Simulation summary

At the r2SCAN level, Si on Ga's site with added H near the interface of amorphous SiO2 on β-Ga2O3(-201) (2.5 Å into the β-Ga2O3 from interface 1) (remark: one site in one model; its depth differs with its charge; not checked against measurements) shows a binding energy (positive if bound) relative to interstitial H 5.2 Å into the β-Ga2O3 (Fermi level at the VBM of β-Ga2O3) of 0.15 eV, a binding energy (positive if bound) relative to interstitial H 5.2 Å into the β-Ga2O3 (Fermi level at mid-gap of β-Ga2O3) of 0.15 eV and a binding energy (positive if bound) relative to interstitial H 5.2 Å into the β-Ga2O3 (Fermi level at the CBM of β-Ga2O3) of 0.15 eV.